DFT results

Q: What does r2SCAN meta-GGA give for the (110) monoclinic Hf1 Mo1 N2 O2 surface (space group C2/m) (11.2 Å film)?
A: The electron affinity is 4.46 eV.

Q: What does HSE06@PBE give for the (100) tetragonal Al1 Ga2 Sb3 surface (space group I-4m2) (6.6 Å film)?
A: The electron affinity is 4.37 eV.

Q: What does PBE0@PBE give for a two-dimensional crystal of monoclinic Ga3 In3 Se5 Te1 (space group Cm) (2 layers) (remark: doubtful)?
A: The electron affinity is 3.52 eV.

Q: What does DFT (PBEsol) give for the (10-10) hexagonal Si1 Sn1 surface (space group P63mc) (7.3 Å film, hydrogen-capped)?
A: The electron affinity is 3.64 eV.

Q: What does DFT (PBEsol) give for the (11-20) rhombohedral Pb2 S1 Se1 surface (space group R-3m) (4.2 Å film)?
A: The electron affinity is 3.18 eV.

Q: What does r2SCAN+rVV10 give for a two-dimensional crystal of monoclinic S4 Se2 Sn2 Ti1 (space group Cm) (2 layers) (remark: doubtful)?
A: The electron affinity is 5.98 eV.

Task: estimate the DFT (PBE) result for the (0001) surface of Sc2O3 (space group R-3c) (9.6 Å film).
Answer: electron affinity 3.82 eV

Q: What does r2SCAN meta-GGA give for a sheet of WSSe (space group P3m1) (1 layer) (remark: doubtful)?
A: The electron affinity is 4.00 eV.

Q: What does HSE06@PBE give for a sheet of SnGeSe2 (space group P21/m) (2 layers)?
A: The electron affinity is 3.84 eV.

Q: What does DFT (PBE) give for the (010) surface of Cd3ZnO4 (space group C2/m) (4.9 Å film)?
A: The electron affinity is 4.85 eV.

Q: What does DFT (PBE) give for the (010) monoclinic Al1 Au1 C2 N4 surface (space group C2/m) (6.3 Å film)?
A: The electron affinity is 2.65 eV.

Task: estimate the DFT (PBEsol) result for the (111) cubic Cl6 Cs2 Sn1 surface (space group Fm-3m) (17.3 Å film).
Answer: electron affinity 4.42 eV

Task: estimate the HSE06@PBE result for the (100) surface of SrCdSbF (space group P4/nmm) (6.6 Å film).
Answer: electron affinity 2.79 eV

Q: What does DFT (PBEsol) give for the (11-20) surface of Si2CGe (space group P3m1) (6.8 Å film)?
A: The electron affinity is 4.40 eV.

Task: estimate the r2SCAN+D3(BJ) result for a two-dimensional crystal of δ-GaSe (space group P63mc) (1 layer).
Answer: electron affinity 3.50 eV
In the lab, GaSe (phase not stated) shows an electron affinity of 3.35 eV.

Q: What does HSE06@PBE give for the (100) orthorhombic ZnSiN2 surface (space group Pna21) (13.2 Å film)?
A: The electron affinity is 3.13 eV.

Task: estimate the DFT (PBE) result for the (010) surface of MgBe3O4 (space group Cm) (5.7 Å film).
Answer: electron affinity 1.96 eV

Task: estimate the DFT (PBE) result for a two-dimensional crystal of Ge2 S3 Se1 (remark: doubtful).
Answer: electron affinity 5.89 eV

Q: What does HSEsol give for the (0001) quartz-type GeO2 surface (5.7 Å film)?
A: The electron affinity is 5.55 eV.

Task: estimate the RPBE+D3(BJ) result for a two-dimensional crystal of hexagonal In1 S1 (space group P63/mmc) (4 layers).
Answer: electron affinity 4.84 eV

Task: estimate the PBE+D3(BJ) result for the (10-10) wurtzite InAs surface (14.9 Å film).
Answer: electron affinity 4.38 eV
In the lab, InAs (F-43m) shows an electron affinity of 4.9 eV (300 K).

Q: What does vdW-DF give for the (010) monoclinic Al3 Ga1 S6 surface (space group Cm) (7.2 Å film)?
A: The electron affinity is 4.29 eV.

Q: What does DFT-LDA give for the (010) orthorhombic Bi1 Cl1 Se1 surface (space group Pnma) (8.3 Å film)?
A: The electron affinity is 4.20 eV.

Q: What does PBE+D3(BJ) give for a two-dimensional crystal of rhombohedral Bi1 Sb1 Te3 (space group R3m) (2 layers) (remark: doubtful)?
A: The electron affinity is 4.33 eV.